1. MgP2 [#33]: PBEsol calculated smallest direct gap 1.491 eV
2. Sc2GaAl2N5 [#119]: PET-OMAD-S+D3(BJ) (machine-learned potential) formation energy -1.40 eV/atom